Calculated properties

formula & case & theory & remark & vertical transition level relative to the a-In2O3 valence band maximum, q = +1 → 0 [eV] & relaxation energy after the vertical transition from charge +1 to 0 [eV] & vertical transition level relative to the a-In2O3 valence band maximum, q = 0 → +1 [eV] & relaxation energy after the vertical transition from charge 0 to +1 [eV] & total mass-weighted displacement, +1/0 [amu^½ Å] \\
\hline
oxygen vacancy near the a-HfO2/a-In2O3 interface & 4-coordinated site (all In) in amorphous In2O3, 6.5 Å away from interface 2 & HSE06 hybrid DFT & one site in one model; a metastable level; the glass itself may hold the carrier; not converged with the cell's size; this method missed its lab check; includes rebonding & 2.67 & 0.66 & 0.67 & 1.34 & 23.2 \\